{"compound": "alpha-quartz SiO2", "space_group": "P3221", "system": "vacancy of O next to a vacancy of O, charge +1, spin 1/2, about C1 symmetry, nucleus: O with 2 Si at 1.61 to 1.64 Å, 3.35 Å from the atom with the most spin", "method": "DD-PBE0 on HSE06 geometries", "remark": "this charge is never the stable one", "isotropic ¹⁷O hyperfine coupling a [MHz]": -23.7, "axial ¹⁷O hyperfine coupling b (A∥ = a + 2b) [MHz]": -4.35, "quadrupole coupling eQVzz/h of ¹⁷O [MHz]": -5.20, "net spin on the atom (in its Voronoi cell) [electrons]": 0.027}
{"compound": "HfO2", "space_group": "Pca21", "system": "vacancy of Hf, charge -3, spin 1/2, about C1 symmetry, nucleus: O with 4 Hf at 2.16 to 2.27 Å and 1 O at 2.20 Å, 2.2 Å from the atom with the most spin", "method": "r2SCAN on HSE06 geometries", "remark": "this charge is never the stable one; the electron may be partly the host's own; in a test radical the isotropic part was over 25% off the all-electron value", "isotropic ¹⁷O hyperfine coupling a [MHz]": -59.9, "axial ¹⁷O hyperfine coupling b (A∥ = a + 2b) [MHz]": -31.9}